compound, space group, system, functional, remark, result
VPtS2Se2, P3m1, -, LDA, -, density of states within about 0.2 eV of the Fermi level 0.414 states/eV per atom; spin polarisation near the Fermi level 70.87 %; largest spin moment on one atom 1.168 μB
tetragonal ZnCdO2, "P4/mmm, #123", +3.6% biaxial strain parallel to (100), SCAN, -, "density of states within about 0.2 eV of the Fermi level 0.064 states/eV per atom; energy relative to the unstrained cell 21.52 meV/atom; mean in-plane stress, positive in tension 8.174 GPa"
orthorhombic TiNbSiGe, "Pmmm, #47", -, PBEsol, -, density of states within about 0.2 eV of the Fermi level 0.557 states/eV per atom
L21 TiCo2Mn, -, -, PBE, -, density of states within about 0.2 eV of the Fermi level 0.490 states/eV per atom; largest spin moment on one atom 3.121 μB
WSi2, Fm-3m, -, PBEsol, -, density of states within about 0.2 eV of the Fermi level 0.773 states/eV per atom; energy relative to the P6222 structure 857.4 meV/atom
Ba2CdTeS6, I4/m, at 1.5 GPa, vdW-DF-cx, -, density of states within about 0.2 eV of the Fermi level 0.195 states/eV per atom
monoclinic CuAl2B6, "C2/m, #12", -, PBEsol, -, density of states within about 0.2 eV of the Fermi level 0.184 states/eV per atom
L12 NbRu3, -, 10 GPa, optB88-vdW, -, density of states within about 0.2 eV of the Fermi level 1.092 states/eV per atom; mean Fermi velocity 5.050 10⁵ m/s
Cu2CoSn, Fm-3m, -, WC, -, density of states within about 0.2 eV of the Fermi level 0.815 states/eV per atom; mean Fermi velocity 3.685 10⁵ m/s; spin polarisation near the Fermi level -45.56 %; largest spin moment on one atom 0.914 μB
hexagonal Zn2PCl, "P-6m2, #187", -, r2SCAN, -, density of states within about 0.2 eV of the Fermi level 0.121 states/eV per atom
ScGe2GaSe5, P3m1, -, r2SCAN, doubtful, density of states within about 0.2 eV of the Fermi level 0.075 states/eV per atom
tetragonal HgSn2ZnO4, "P4mm, #99", -, rev-vdW-DF2, -, density of states within about 0.2 eV of the Fermi level 0.077 states/eV per atom